orthorhombic HgZn2Te3 (space group C222_1, orthorhombic) / PBEsol+D3(BJ) (remark: doubtful: it includes the strain energy of another functional's geometry) / formation energy: -0.2 eV/atom